Computed values

Formula & Symmetry & System & Functional & Remark & Result \\
\hline
zinc-blende ZnS & F-43m & Na on Zn's site next to a vacancy of S, charge +1, atom: S with 3 Zn at 2.28 to 2.30 Å and 1 Na at 2.63 Å, 2.6 Å from the defect & PBEsol ΔSCF on r2SCAN geometries & such values missed their lab check, which had only other elements & S 2p core-electron binding energy shift (ΔCEBE) relative to the pristine lattice -0.27 eV \\
1L MoS$_{2}$ covered by amorphous HfO$_{2}$ & - & S atom (bonded to 3 Mo at 2.35 to 2.37 Å; 3.1 Å from the defect's centre; 1.5 Å into the monolayer MoS2 from the other interface) at an S vacancy (charge -1; spin moment 1 μB; 1.5 Å into the monolayer MoS2 from the interface) in a stack & HSE06 ΔSCF on HSE06+D3(BJ) geometries & atoms' shifts narrowly missed their lab check; one small model of the interface; the mean of any spin-split line & ΔE$_{B}$(S 2p) relative to the mean defect-free monolayer MoS$_{2}$ line -0.57 eV \\